Task: estimate the r²SCAN+rVV10 result for rearranged amorphous SiO2 with free OH groups after adsorption of 0.7 HF/nm² (1.45 nm² cell) (remark: a rebuilt layer, which a real surface needn't reach; one patch of a glass that a learned potential made).
Answer: mean Bader charge (added H bonded to 1 O) 0.65 e and mean H-O bond length (added H bonded to 1 O) 0.964 Å

Task: estimate the ωB97M-V/SMD//B3LYP-D4 result for the aqueous cleavage of the Ge-H bond of GeH2(GeH3)-H (a cluster model of germanium) by F⁻ with NH4⁺ (3 further explicit waters, etchant at 1 mol/L, its parts already together, direct path with no adduct) (remark: this method missed its lab check).
Answer: electronic energy of the reactant complex relative to the separated reactants -24.5 kJ/mol, electronic energy of the transition state relative to the separated reactants (Ge-F forms, Ge-H breaks and H transfer) 104.8 kJ/mol and electronic energy of the product complex relative to the separated reactants 11.0 kJ/mol

Task: estimate the DFT-r2SCAN result for cleavage through a sheet of Si on N sites in the (100) plane of TiN in Fm-3m (2.79 Si per nm² or 1 per 4 primitive cells of the plane, neutral cell, cut between atomic planes 2.12 Å apart, with Ti and N outermost on both sides, with Si on the relaxed surface after cleaving).
Answer: Bader charge of Si -1.28 e, shortest Si-Ti distance 2.509 Å and height of Si above the outermost host atom 1.06 Å

Task: estimate the DFT-r2SCAN result for a vacancy of Hf next to interstitial H in monoclinic HfO2 in P21/c (net spin 1 μB at charge -2 and 0 μB at charge -3) (remark: one charge is never the lowest (negative U); from an extrapolated curve; such values missed their lab check).
Answer: relaxation energy (charge -2, from the geometry of charge -3) 0.93 eV and Huang Rhys factor (charge -2, from the geometry of charge -3) 25

Q: What does DFT-HSE06 give for the complex formed by a substitutional Se atom and a substitutional Pt atom in Si-I (charge 0, spin 1, about C3v symmetry) (remark: the ground state is unsure; sensitive to the k-mesh)?
A: The net spin on all the Pt atoms is 0.50 electrons, the net spin on all the Se atoms is 0.04 electrons and the net spin on all the Si atoms is 1.46 electrons.

Q: What does DD-RSH-CAM give for a K-on-Zn substitution in ordered Mg0.5Zn0.5Se in P-4m2, No. 115 (an ordered alloy)?
A: The distance from the K atom to its nearest neighbour, Se (charge +2) is 2.93 Å, the displacement of the K atom from the lattice site (charge +2) is 1.62 Å, the distance from the K atom to its nearest neighbour, Se (charge +1) is 2.92 Å, the displacement of the K atom from the lattice site (charge +1) is 1.70 Å, the distance from the K atom to its nearest neighbour, Se (charge 0) is 2.96 Å and the displacement of the K atom from the lattice site (charge 0) is 0.43 Å.

Q: What does ωB97X-D3(BJ) give for the gas-phase ligand exchange Cu(hfac)(cod) + AlH3 → CuH(cod) + AlH2(hfac) (cod: 1,5-cyclooctadiene, hfac: hexafluoroacetylacetonate)?
A: The Cu-H distance (new bond in the first product) is 1.54 Å, the Cu-H Mayer bond order (new bond in the first product) is 1.00, the Hirshfeld charge on the Cu in the first product is 0.15 e, the Al-O distance (new bond in the second product) is 1.87 Å, the Al-O Mayer bond order (new bond in the second product) is 1.28 and the Hirshfeld charge on the Al in the second product is 0.45 e.

Task: estimate the HSE06 on r²SCAN geometries result for O-doped InAlP2 (P4̅m2), 6.25% O_P, 1.4×10²¹ cm⁻³ (ordered alloy, periodic array of neutral dopants, at the undoped r2SCAN lattice, no spin-orbit coupling) (remark: not checked against measurements).
Answer: calculated band gap of the undoped host 2.265 eV